We ran r2SCAN+rVV10 on Y3In3ZrTe8 (space group R-3m) and found that its total DOS at the Fermi energy calculated with SOC is 0.08 per eV per atom.
When Ba3Au4Zn2 (space group C2/m) is calculated with DFT (r2SCAN), the barium 5p occupation number per atom is 6.0, the centroid of the occupied Ba 5p PDOS (EF = 0) is -14.04 eV, the gold 5d occupation number per atom is 9.8, the centroid of the occupied Au 5d PDOS (EF = 0) is -4.63 eV, the zinc 3d occupation number per atom is 10 and the centroid of the occupied Zn 3d PDOS (EF = 0) is -7.64 eV.
We ran DFT (r2SCAN) on Ta5W3 (space group P4/mmm) and found that its NN Ta–W separation is 2.77 Å.
When AgInZrS4 (space group Imma) is calculated with DFT (r2SCAN), the elastic tensor component C44 is 28.8 GPa, the elastic tensor component C55 is 28.3 GPa and the elastic tensor component C66 is 10.5 GPa.
When SrPtSn2Ge (space group I4mm) is calculated with DFT (r2SCAN), the formation energy per atom is -0.65 eV atom⁻¹.
We ran hybrid DFT (HSE06) on Hf2NiRuSb2 (space group I-42d) and found that its calculated band-gap energy is 0.76 eV.
When CsPd2S3 (space group R-3m) is calculated with r2SCAN+rVV10, the convex hull distance ΔE_hull is 6 meV per atom, the cohesive energy (E_coh) is 3.90 eV atom⁻¹ and the D_calc is 4.93 g/cm³.
When LaAg3Al2 (space group Cmcm) is calculated with DFT (r2SCAN), the NN Ag–Al separation is 2.58 Å and the NN La–Ag separation is 3.25 Å.
When CaSbO3 (space group R3) is calculated with DFT (r2SCAN), the calculated band-gap energy is 2.77 eV.
When CoSc6Br10 (space group P-1) is calculated with r2SCAN+rVV10, the B/G is 1.44, the longitudinal sound velocity is 3.64 km/s, the transverse speed of sound is 2.19 km/s, the average speed of sound is 2.42 km/s, the Debye temperature TD is 243 K and the minimum lattice thermal conductivity κ_min is 0.51 W/(m·K).
We ran DFT (r2SCAN) on Rh4Pt (space group Immm) and found that its elastic tensor component C11 is 494 GPa, its elastic tensor component C12 is 209 GPa, its elastic tensor component C13 is 145 GPa, its elastic tensor component C22 is 429 GPa, its elastic tensor component C23 is 207 GPa and its elastic tensor component C33 is 488 GPa.
We ran r2SCAN+rVV10 on Y6Bi2AsTe3 (space group C2/m) and found that its average interband contribution to Im(ε) in the 800–2500 nm range is 13.
We ran r2SCAN+rVV10 shifted to the HSE06 gap on SrAu2Se2 (space group I41/amd) and found that its ordinary refractive index at 589 nm is 2.81 and its nc(589 nm) is 2.93.
When HfTa2Mo (space group Immm) is calculated with DFT (r2SCAN), the total DOS at the Fermi energy calculated with SOC is 0.95 per eV per atom.
When CaMg4Zn2 (space group Cmmm) is calculated with DFT (r2SCAN), the Ca 3d partial density of states at the Fermi level per eV per Ca atom is 0.63 and the Zn 3d partial density of states at the Fermi level per eV per Zn atom is 0.005.
We ran DFT (r2SCAN) on AgIF6 (space group Fm-3m) and found that its NN I–F separation is 2.00 Å and its NN Ag–F separation is 2.40 Å.